[r2SCAN+rVV10] La₃As₂Se [#71]: elongation of the equilibrium shape = 1.01, flatness of the equilibrium shape = 1, share of the equilibrium shape on its main form of face = 64 %, mean surface energy of the equilibrium shape = 0.786 J/m², formation energy of a 5 nm particle = -1.828 eV per atom, sphericity of the equilibrium shape = 0.81
[r²SCAN] (012) YNbN₂ surface [#62]: surface energy = 1.87 J/m²